Simulation summary

Within PET-OMat-S (machine-learned potential), LiCa2Y3S6 (C2/m) is found to have an energy of formation of -2.02 eV/atom. MgGaAlSe2S2 (C2) was studied in PET-MAD-S 1.6 (machine-learned potential), where its volume equals 23.8 Å³/atom. Within r²SCAN+rVV10+SOC, the Zn_Ag defect (next to 5 Ag and 7 Au) in intermetallic Au₇Ag₅ (C2/m) (substituted fraction x = 1/15) (remark: doubtful: it includes the strain energy of another functional's geometry) is found to have a substitution energy of -0.25 eV. Within TASK, the Ga_Sc defect in NaCl-type scandium monosulfide (substituted fraction x = 1/16) is found to have a density of states within about 0.4 eV of the Fermi level of 0.462 states/eV per atom. Within GGA-PBEsol, the V_H× defect in AcHLiSb (P3m1) (simulation box of 32 atoms) (remark: doubtful) is found to have a net spin moment of the cell of 0.222 μB and a largest spin moment on one atom of 0.008 μB. Within GGA-PBEsol, C₃Hf₇N₅Zr (P3m1) is found to have a density of states within about 0.4 eV of the Fermi level of 0.269 states/eV per atom. PSc₂Se (Pmmn) was studied in GGA-PBEsol, where its volume equals 18.9 Å³/atom. The (110) surface plane of Co₂GeRuSi₂ (P4mm) (t_film = 8.1 Å) was studied in r²SCAN (remark: doubtful), where its work function equals 4.77 eV. Within EAM (force field), intermetallic CoNi₃ (R-3m) is found to have a longitudinal speed of sound in a polycrystal of 5.673 km/s, a transverse speed of sound in a polycrystal of 2.992 km/s and an elastic Debye temperature of 448.4 K. the barium lithium bismuth telluride BaLiBiTe₃ (P2₁/m) was studied in HSE, where its theoretical band gap equals 1.76 eV. Within GGA-PBEsol, the Rh_V× defect in intermetallic Hf₂V₃Rh (R-3m) (24-atom supercell, elemental reference states) is found to have a defect formation energy of -1.05 eV. Within HSE, the Al_Sn defect in intermetallic HgSnBi₂ (Fm-3m) (substituted fraction x = 1/8) is found to have a density of states within about 0.4 eV of the Fermi level of 0.547 states/eV per atom. Within r²SCAN+D3(BJ), intermetallic Mg₄LaCu (P-62m) is found to have a density of states within about 0.4 eV of the Fermi level of 0.600 states/eV per atom. The (311) surface plane of L12 Ir₃Ta (Pm-3m) (t_film = 5.9 Å) was studied in MS-PBEl, where its work function equals 4.60 eV. A (110)-oriented slab of intermetallic Ni₃InAl₂ (~8 Å thick, indexed on the ordered crystal's axes, outermost Al replaced by Mg) was studied in HSE, where its work function equals 4.15 eV. The Al_Rh defect in manganese rhodium sulfide MnRh₂S₄ (I4₁/amd) (substituted fraction x = 1/8) was studied in r²SCAN+rVV10, where its net spin moment of the cell equals 0.000 μB and its largest spin moment on one atom equals 4.162 μB.